We ran GGA-PBEsol on orthorhombic La-123 (under uniaxial strain of +1% in the [001] direction) (remark: doubtful) and found that its DOS near E$_{F}$ (about ±0.4 eV) is 0.336 states/eV per atom and its σ$_{uniaxial}$ (tensile > 0) is 1.350 GPa.
When As4 O1 Se1 in Pc (at 3 gigapascals) is calculated with rev-vdW-DF2, the DOS near E$_{F}$ (about ±0.4 eV) is 0.321 states/eV per atom.